PBE+U predicts that Pb3NiTa2O9 in Cm has a net magnetic moment μ of 0.13 Bohr magnetons per atom.
PBE predicts that Fe3Ga3N4Cl4 in Imm2 (+2.4% (001) biaxial strain) has a net magnetic moment μ of 0.84 Bohr magnetons per atom.
PBE+U gives CuFeAsO4 in Pnma a net magnetic moment μ of 0.00 Bohr magnetons per atom.
revPBE gives VFe3N in Pm-3m (remark: doubtful) a net magnetic moment μ of 0.69 Bohr magnetons per atom.
SCAN gives orthorhombic CrVO4 in Cmcm (remark: not the ground state) a net magnetic moment μ of 0.50 Bohr magnetons per atom.
LDA (VWN) gives Ni in Fm-3m a net magnetic moment μ of 0.61 Bohr magnetons per atom. Experiment gives Ni (Fm-3m) a saturation moment per atom of 0.605 μB.
PBE+U predicts that CsSc2CrF10 in Pmma has a net magnetic moment μ of 0.00 Bohr magnetons per atom.
r2SCAN gives bcc iron in Im-3m (+3% biaxial strain in (001), no Poisson relaxation) a net magnetic moment μ of 2.65 Bohr magnetons per atom. In the lab, unstrained Fe (Im-3m) shows a saturation moment per atom of 2.22 μB (ground state).